aqueous [Cu(C4H2O4)(H2O)3], square pyramidal, doublet, ligand bound by 2 carboxyl O; ligand, in any protonation state: maleate
functional: B3LYP-D4/C-PCM with 12 explicit outer waters
mean Cu–O_carboxyl distance: 1.957 Å
average copper–water bond length: 2.094 Å
number of H-bonds donated to outer-shell waters: 5
number of hydrogen bonds accepted from outer-sphere water molecules: 6

aqueous [Cu(C4H4O6)(H2O)3], octahedral, doublet, ligand bound by 1 alcohol OH and 2 carboxyl O, protonated at alcohol O and coordinated alcohol O; ligand, in any protonation state: L-tartrate
functional: B3LYP-D4/C-PCM with 12 explicit outer waters
mean Cu–O_carboxyl distance: 1.984 Å
mean bond length from Cu to the ligand's alcohol OH: 2.478 Å
average copper–water bond length: 2.133 Å
number of H-bonds donated to outer-shell waters: 7
number of hydrogen bonds accepted from outer-sphere water molecules: 5

Cu(C6H5O7)(OH)(H2O)²⁻ (aq), square pyramidal, doublet, ligand bound by 1 alcohol OH and 2 carboxyl O, protonated at coordinated alcohol O; ligand, in any protonation state: citrate
functional: B3LYP-D4/C-PCM with 12 explicit outer waters
mean Cu–O_carboxyl distance: 1.988 Å
mean bond length from Cu to the ligand's alcohol OH: 2.303 Å
average Cu–O(hydroxide) bond length: 1.929 Å
average copper–water bond length: 2.025 Å
number of H-bonds donated to outer-shell waters: 2
number of hydrogen bonds accepted from outer-sphere water molecules: 10

[Cu(C2O4)(H2O)]- in aqueous media, T-shaped, singlet, ligand bound by 2 carboxyl O; ligand, in any protonation state: oxalate
functional: B3LYP-D4/C-PCM with 12 explicit outer waters
mean Cu–O_carboxyl distance: 2.114 Å
average copper–water bond length: 1.930 Å
number of H-bonds donated to outer-shell waters: 2
number of hydrogen bonds accepted from outer-sphere water molecules: 7

aqueous species Cu(C10H12N2O8)(H2O)³⁻, tetrahedral, singlet, ligand bound by 2 amine N and 1 carboxyl O; ligand, in any protonation state: ethylenediaminetetraacetate
functional: B3LYP-D4/C-PCM with 12 explicit outer waters
mean Cu–O_carboxyl distance: 2.130 Å
mean copper–amine nitrogen bond length: 2.210 Å
average copper–water bond length: 2.132 Å
number of H-bonds donated to outer-shell waters: 0.00
number of hydrogen bonds accepted from outer-sphere water molecules: 13

aqueous [Cu(C6H6NO6)(H2O)]²⁻, trigonal bipyramidal, singlet, ligand bound by 1 amine N and 3 carboxyl O; ligand, in any protonation state: nitrilotriacetate
functional: B3LYP-D4/C-PCM with 12 explicit outer waters
mean Cu–O_carboxyl distance: 2.264 Å
mean copper–amine nitrogen bond length: 2.236 Å
average copper–water bond length: 2.114 Å
number of H-bonds donated to outer-shell waters: 2
number of hydrogen bonds accepted from outer-sphere water molecules: 12

aqueous [Cu(C3H3O4)(H2O)2] complex, T-shaped, singlet, ligand bound by 1 carboxyl O, protonated at carboxyl O; ligand, in any protonation state: malonate
functional: B3LYP-D4/C-PCM with 12 explicit outer waters
mean Cu–O_carboxyl distance: 1.982 Å
average copper–water bond length: 2.089 Å
number of H-bonds donated to outer-shell waters: 3
number of hydrogen bonds accepted from outer-sphere water molecules: 5

Cu(C3H3O4)(H2O)4⁺ (aq), square pyramidal, doublet, ligand bound by 1 carboxyl O, protonated at carboxyl O; ligand, in any protonation state: malonate
functional: B3LYP-D4/C-PCM with 12 explicit outer waters
mean Cu–O_carboxyl distance: 1.991 Å
average copper–water bond length: 2.075 Å
number of H-bonds donated to outer-shell waters: 7
number of hydrogen bonds accepted from outer-sphere water molecules: 5